Calculated properties

r2SCAN predicts that trigonal BeGa₂ThN₄ (beryllium gallium thorium nitride) in P3₁21, no. 152 has an electronic contribution to the dielectric constant of 6.94, a frequency of the softest optical mode at the Brillouin-zone center of 50 1/cm, a top of the phonon spectrum at Γ with the LO–TO correction applied of 775 1/cm and an average polar-mode frequency ⟨ω⟩ of 173 1/cm.
r2SCAN gives orthorhombic Li₂PtH₃ (lithium platinum hydride) in Immm, no. 71 a crystallographic density D_x of 6.38 g/cc, a formation energy ΔE_cp relative to the most competing phases of 26 meV per atom, a cohesive energy per atom of 3.13 eV/atom and a density of states at the Fermi level of 0.08 per eV per atom.
r2SCAN gives tetragonal Ru₄Nb₁₀O₇ (ruthenium niobium oxide) in P4/mmm, no. 123 a total magnetic moment per atom of 0.00 μ_B/atom.
Boltzmann equation in r2SCAN gives tetragonal Pb₂MoO₄ (lead molybdenum oxide) in P4̄, no. 81 (temperature: 300) a κ_l,avg (300 K, phonon BTE, r2SCAN) of 1.49 W/(m K), a smallest principal value of the lattice thermal conductivity tensor at 300 K from the Boltzmann transport equation with r²SCAN of 1.24 W/(m K), a max/min LTC anisotropy at 300 K (DFT-r2SCAN + BTE) of 1.60, a mean phonon Γ/ω at 300 K (r2SCAN BTE) of 2.18 % and a proportion of κ_L due to wave-like phonon tunnelling at 300 K (Boltzmann equation, r2SCAN) of 15.83 %.